In₂Al₂Te₅S in Cm by GW (G0W0 from PBE) -> calculated band gap 1.05 eV
KSnBr3 in Cmcm, (100) surface, 6.4 Å film by LDA -> calculated band gap 1.12 eV
Ca₂AsH(100) slab in P4/nmm, 4.4 Å thick layer by GW (G0W0 from r2SCAN) -> calculated band gap 3.90 eV
Pb3Sn2S3Se2 in I4mm, (110) surface, 8.9 Å film by GGA-PBEsol -> calculated band gap 0.54 eV
MgCdHgS₃(010) slab in Imm2, 8.2 Å thick layer by GGA-PBEsol -> calculated band gap 1.54 eV
Pd₂Ag₂Al in I4/mmm by HSEsol -> calculated band gap 0.00 eV
Si₂GeSn(110) slab in Fmm2, H-passivated thin film, t = 13.0 Å by r²SCAN -> calculated band gap 0.69 eV
InGa₂BAs₄(010) slab in Cm, 3.9 Å thick layer by r²SCAN -> calculated band gap 1.68 eV
RuAl₈(101) slab in I4/mmm, 14.2 Å thick layer by HSE06 -> calculated band gap 0.00 eV
Cd₄SSe₃(010) slab in C2/m, 3.9 Å thick layer by HSE12s -> calculated band gap 1.80 eV
KV₂Br₆ in P3̄1m by HSE06 -> calculated band gap 0.00 eV
GdCu in Pm-3m by WC -> calculated band gap 0.00 eV